{"compound": "TiSi", "space_group": "Cmmm", "system": "uniaxial strain ∥ [001]: -1%", "method": "DFT-PBE", "density of states within about 0.2 eV of the Fermi energy [states/eV per atom]": 0.541}
{"compound": "ThCr2Si2-type BaPd₂As₂", "method": "revTPSS", "density of states within about 0.2 eV of the Fermi energy [states/eV per atom]": 0.454}
{"compound": "vacancy-ordered double perovskite Rb₂PdI₆", "system": "uniaxial strain ∥ [111]: +1.5%", "method": "DFT-PBEsol", "E_strain [meV per atom]": 0.518, "tension-positive uniaxial stress [GPa]": 0.292}
{"compound": "YInF₆", "space_group": "P4/mmm", "system": "-0.75% (110) biaxial strain", "method": "DFT-r2SCAN", "E_strain [meV per atom]": 0.917, "mean biaxial stress (tension positive) [GPa]": -1.033}